With PBE, we obtain for Pb2SnTiO6 (R3m) (+1.6% [0001] uniaxial strain) an a-axis lattice constant of 5.720 Å, a c lattice constant of 14.42 Å, a D_calc of 8.255 g/cm³, an average nearest-neighbor distance ⟨dNN⟩ of 2.080 Å, a shortest Sn–X distance (X in the first shell) of 2.035 Å and a longest center-to-vertex distance in the Sn coordination polyhedron of 2.155 Å.
Calculations on RuCo2TiSi8 (P4/mmm) with LDA yield a mean density of states in a window of roughly ±0.4 eV centred on EF of 0.290 states/eV per atom.
Calculations on TlInV2O6 (R-3) (R-3 order with 100% unlike pairs) with PBEsol yield a relative energy vs. R3 ordering of 9.324 meV/atom.
With PBE+D3(BJ), we obtain for InSbSeTe2 (Cm) a cell volume per atom of 29.1 Å³ per atom.
With HSEsol, we obtain for a sheet of HfSe2 an electron affinity χ of 4.88 eV.
With r2SCAN, we obtain for Ti3Nb3Al2C4 (P-3m1) (under biaxial strain of +1% in the (0001) plane) a mean density of states in a window of roughly ±0.4 eV centred on EF of 0.306 states/eV per atom, a total energy per atom referenced to zero strain of 3.145 meV/atom and a mean in-plane stress (negative in compression) of 4.021 GPa.
Calculations on ordered Ta0.25Nb0.75As0.5P0.5 (Pmm2) (+2.4% [001] uniaxial strain) with PET-OMat-S (machine-learned potential) yield a cell volume per atom of 17.1 Å³ per atom.
Calculations on CrW2CN2 (Amm2) (-1% [100] uniaxial strain) with PBEsol yield a mean density of states in a window of roughly ±0.2 eV centred on EF of 0.464 states/eV per atom, a total energy per atom referenced to zero strain of 2.751 meV/atom and a σ_uniaxial (tensile > 0) of -9.014 GPa.
Calculations on FeV2O5 (Cmcm) with r2SCAN yield a net magnetization of 0.79 μB/atom.
Calculations on ordered Ba0.5Sr0.5Zr0.5Ti0.5O3 (Pmmm) with PBEsol yield a conduction-band effective mass of 0.58 m0.
Calculations on Ge2BiAsTe5 (P3m1) (P3m1-ordered, unlike-pair fraction 10%) with MACE-MPA-0 (machine-learned potential) (remark: doubtful: it includes the strain energy of another functional's geometry) yield a heat of formation of -0.11 eV/atom.
With r2SCAN, we obtain for Mo3Sb7 (Im-3m) a cell volume per atom of 22.3 Å³ per atom.
Calculations on ordered Zn0.5Cd0.5Te (P-4m2) ((001) biaxial strain, ε∥ = +3.6%, ε⊥ = 0) with LDA yield an average nearest-neighbor distance ⟨dNN⟩ of 2.709 Å, a shortest Te–X distance (X in the first shell) of 2.675 Å and a longest center-to-vertex distance in the Te coordination polyhedron of 2.810 Å.
With PBEsol, we obtain for La2RuAlO6 (P4/mmm) (at 9 GPa) a mean density of states in a window of roughly ±0.2 eV centred on EF of 0.340 states/eV per atom, a spin polarization near the Fermi level of -2.97 % and a largest atomic spin magnetic moment of 0.070 Bohr magnetons.
With PET-OMat-S (machine-learned potential), we obtain for TiSiC2 (P3m1) a stiffness matrix element C44 of 67.62 GPa.
Calculations on SbTaCl8 (Cmmm) (at 2 GPa) with GLLB-SC yield a conduction-band effective mass of 0.64 m0.